First-principles data

Pt(001)/P4mm-PbTiO3(001)/Pt(001) junction in short circuit, 17 cation planes thick, ending in PbO, at -1% biaxial strain, fcc Pt strained to fit the film, abrupt single-domain model, planes counted from the interface that the polarization points away from
functional: r²SCAN+rVV10
remark: not checked against measurements
out-of-plane polar cation–anion displacement δ_z in cation plane 7: 0.51 Å
out-of-plane polar cation–anion displacement δ_z in cation plane 8: 0.38 Å
out-of-plane polar cation–anion displacement δ_z in cation plane 9: 0.52 Å
out-of-plane polar cation–anion displacement δ_z in cation plane 10: 0.38 Å
out-of-plane polar cation–anion displacement δ_z in cation plane 11: 0.52 Å
out-of-plane polar cation–anion displacement δ_z in cation plane 12: 0.38 Å

tetragonal (P4mm) PbTiO3(001) sandwiched between SrO-terminated SrRuO3(001) electrodes under short-circuit conditions, film: 17 cation layers, termination: TiO2, biaxial strain: -1%, electrodes: SrRuO3 (cubic perovskite) strained to the film, model: abrupt single-domain, layer order: interface to interface in the direction of P
functional: r²SCAN+rVV10
remark: not checked against measurements
out-of-plane polar cation–anion displacement δ_z in cation plane 7: 0.21 Å
out-of-plane polar cation–anion displacement δ_z in cation plane 8: 0.23 Å
out-of-plane polar cation–anion displacement δ_z in cation plane 9: 0.21 Å
out-of-plane polar cation–anion displacement δ_z in cation plane 10: 0.23 Å
out-of-plane polar cation–anion displacement δ_z in cation plane 11: 0.21 Å
out-of-plane polar cation–anion displacement δ_z in cation plane 12: 0.23 Å

tetragonal (P4mm) BaTiO3(001) sandwiched between SrO-terminated SrRuO3(001) electrodes under short-circuit conditions, 17 cation planes thick, ending in TiO2, cubic perovskite SrRuO3 strained to fit the film, abrupt single-domain model, with Hf in place of all the outermost cations at its top interface, polarized toward the top interface, planes counted from the interface that the polarization points away from
functional: r²SCAN+rVV10
remark: not checked against measurements
out-of-plane polar cation–anion displacement δ_z in cation plane 7: 0.09 Å
out-of-plane polar cation–anion displacement δ_z in cation plane 8: 0.07 Å
out-of-plane polar cation–anion displacement δ_z in cation plane 9: 0.09 Å
out-of-plane polar cation–anion displacement δ_z in cation plane 10: 0.07 Å
out-of-plane polar cation–anion displacement δ_z in cation plane 11: 0.09 Å
out-of-plane polar cation–anion displacement δ_z in cation plane 12: 0.07 Å

w-Al0.67Sc0.33N(0001) capacitor (Al(111) electrodes, shorted, V = 0), 8 cation planes thick, ordered alloy with zigzag chains of the rarer cation, fcc Al strained to fit the film, abrupt single-domain model, with 1/3 N removed for each outermost cation at its top interface, polarized toward the top interface, planes counted from the interface that the polarization points away from
functional: r²SCAN+rVV10
remark: not checked against measurements; an electrode reconstructed
out-of-plane polar cation–anion displacement δ_z in cation plane 7: 0.49 Å